Crystal, Space group, System, Functional, Remark, Result
MgAgAs-type TiPtGe, -, "Bi incorporated on the Ge sublattice (Bi_Ge), substitution level 1/8", DFT-PBE, "doubtful: the moment doesn't fit the electron count, so bands are partly filled on this k-mesh", total spin moment per cell 0.545 μB; max. atomic spin moment m_s 0.061 μB
TiSi2O6, C222, "neutral Ti vacancy defect (Vac_Ti), periodic cell with 36 atoms", DFT-PBEsol, -, total spin moment per cell 4 μB; max. atomic spin moment m_s 0.711 μB
CaCu5-type LaNi5, -, "K incorporated on the La sublattice (K_La), 25% K-doped", DFT-PBEsol, doubtful, total spin moment per cell 6.157 μB
GeBi2Sb2Se7, P3m1, "Ti incorporated on the Sb sublattice (Ti_Sb) (site 2 of 2), substitution level 1/6", DFT (LDA), "doubtful: the moment doesn't fit the electron count, so bands are partly filled on this k-mesh", total spin moment per cell 0.790 μB; max. atomic spin moment m_s 0.778 μB
MgSiO3, C2/m, "Sb incorporated on the Mg sublattice (Sb_Mg), 25% Sb-doped", DFT-PBEsol, -, total spin moment per cell 1 μB; max. atomic spin moment m_s 0.241 μB
ZrSiC2, P3m1, "neutral C vacancy defect (Vac_C) (site 3 of 6), periodic cell with 36 atoms", DFT-PBEsol, "doubtful: the moment doesn't fit the electron count, so bands are partly filled on this k-mesh", total spin moment per cell 0.875 μB; max. atomic spin moment m_s 0.162 μB
Mg3Zn4O7, R3m, "neutral Mg vacancy (site 2 of 3), 42-atom cell", PBE+D3, "doubtful: the moment doesn't fit the electron count, so bands are partly filled on this k-mesh", total spin moment per cell 1.855 μB; max. atomic spin moment m_s 0.468 μB
Mg2ZnO3, I4/mmm, "N incorporated on the O sublattice (N_O) (next to 2 Mg and 4 Zn), +0.75% equibiaxial strain parallel to (001), N doping level 6.67%", DFT-PBEsol, doubtful, total spin moment per cell 0.999 μB
L21 Co2FeSi, -, "vanadium incorporated on the Fe sublattice, substitution level 1/8", DFT-PBEsol, -, total spin moment per cell 39.92 μB; max. atomic spin moment m_s 2.708 μB
Hf2ZrTiO8, Pm, "neutral Hf vacancy defect (Vac_Hf) (site 1 of 2), periodic cell with 24 atoms", DFT-PBEsol, -, total spin moment per cell 3.998 μB; max. atomic spin moment m_s 0.648 μB
SnSi5C6, P3m1, "neutral Si vacancy defect (Vac_Si) (site 1 of 5), periodic cell with 36 atoms", DFT-PBE, "doubtful: the moment doesn't fit the electron count, so bands are partly filled on this k-mesh", total spin moment per cell 1.5 μB; max. atomic spin moment m_s 0.188 μB
SrCeO3, P3m1, "neutral Sr vacancy, under -1.5% of biaxial strain in the (0001) plane (on the ordered crystal's own axes), 45-atom cell", DFT-r2SCAN, -, total spin moment per cell 2 μB; max. atomic spin moment m_s 0.492 μB
InN, -, "C incorporated on the N sublattice (C_N), substitution level 1/18", TPSS, "doubtful: the moment doesn't fit the electron count, so bands are partly filled on this k-mesh", total spin moment per cell 0.823 μB; max. atomic spin moment m_s 0.149 μB
cubic SrSnO3, Pm-3m, "Bi substituting for Sn, 1 in 8", DFT-PBE, doubtful, total spin moment per cell 0.408 μB; max. atomic spin moment m_s 0.045 μB
Sc2InAl2N5, R-3m, "Zr substituting for Sc, 25% Zr", DFT (LDA), doubtful, total spin moment per cell 0.200 μB; max. atomic spin moment m_s 0.153 μB
Ca2SiCO6, R32, "Lu substituting for Ca, 1 in 8", DFT-PBE, doubtful, total spin moment per cell 0.096 μB; max. atomic spin moment m_s 0.002 μB
CdZnSeTe, R3m, "Sb incorporated on the Zn sublattice (Sb_Zn), substitution level 1/7", DFT-PBEsol, "doubtful: the moment doesn't fit the electron count, so bands are partly filled on this k-mesh", total spin moment per cell 0.750 μB; max. atomic spin moment m_s 0.151 μB
Ag2ClBr, R-3m, "Hg incorporated on the Ag sublattice (Hg_Ag), substitution level 1/14", DFT-PBEsol, -, total spin moment per cell 0.917 μB; max. atomic spin moment m_s 0.261 μB
ScGa4Al3N8, Pm, "neutral Ga vacancy (site 1 of 4), 32-atom cell", DFT-PBEsol, "doubtful: the cell, or its vacuum, may be too small for this result", total spin moment per cell 0.998 μB; max. atomic spin moment m_s 0.453 μB
GaAl3N4, P-43m, "Se incorporated on the N sublattice (Se_N), substitution level 1/16", DFT-PBEsol, doubtful, total spin moment per cell 0.124 μB; max. atomic spin moment m_s 0.007 μB
CdZnSSe, P3m1, "In substituting for Zn (next to 4 S), 12.5% In", PBE+D3, "doubtful: the moment doesn't fit the electron count, so bands are partly filled on this k-mesh", total spin moment per cell 0.634 μB; max. atomic spin moment m_s 0.106 μB
Y2Sc2InN5, R-3m, "neutral Sc vacancy defect (Vac_Sc), periodic cell with 30 atoms", BLYP, "doubtful: the moment doesn't fit the electron count, so bands are partly filled on this k-mesh", total spin moment per cell 2.031 μB; max. atomic spin moment m_s 0.291 μB
SnZrGe2Si2N8, Pm, "B substituting for Ge (site 1 of 2), 1 in 6", DFT-PBE, "doubtful: the moment doesn't fit the electron count, so bands are partly filled on this k-mesh", total spin moment per cell 0.893 μB; max. atomic spin moment m_s 0.249 μB
Pb2HfTiO6, Amm2, "neutral Hf on the Pb site (Hf_Pb), periodic cell with 30 atoms", DFT-r2SCAN, "doubtful: the moment doesn't fit the electron count, so bands are partly filled on this k-mesh", total spin moment per cell 1.2 μB; max. atomic spin moment m_s 0.537 μB
CsCu2I3, Cmcm, "neutral I vacancy defect (Vac_I) (4-fold site), periodic cell with 24 atoms", DFT-PBE, -, total spin moment per cell 0.966 μB; max. atomic spin moment m_s 0.074 μB
wurtzite CdTe, P63mc, "Bi substituting for Te, under -3% of biaxial strain in the (0001) plane, 5.56% Bi", DFT-PBE, doubtful, total spin moment per cell 0.499 μB; max. atomic spin moment m_s 0.109 μB
Mo4Se7Te, P3m1, "neutral Se vacancy defect (Vac_Se) (site 5 of 7), periodic cell with 36 atoms", vdW-DF-C09, doubtful, total spin moment per cell 0.117 μB; max. atomic spin moment m_s 0.035 μB
LaCuOSe, P4/nmm, "Ti incorporated on the La sublattice (Ti_La), substitution level 1/8", RPBE, -, total spin moment per cell 1 μB; max. atomic spin moment m_s 0.845 μB
Si5Ge7N16, P1, "C substituting for N (site 10 of 16), 1 in 16", DFT-PBEsol, -, total spin moment per cell 1 μB; max. atomic spin moment m_s 0.583 μB
Ba2ZrTiO6, P4mm, "F substituting for O (next to 1 Ti), 1 in 24", DFT-r2SCAN, doubtful, total spin moment per cell 0.333 μB; max. atomic spin moment m_s 0.047 μB
KAlGeO4, P31c, "Si incorporated on the Al sublattice (Si_Al), 25% Si-doped", PBEsol+D3(BJ), "doubtful: the moment doesn't fit the electron count, so bands are partly filled on this k-mesh", total spin moment per cell 0.875 μB; max. atomic spin moment m_s 0.164 μB
LiMnNbO4, P4322, "neutral Li vacancy, 28-atom cell", DFT-PBE, -, total spin moment per cell 19 μB; max. atomic spin moment m_s 4.256 μB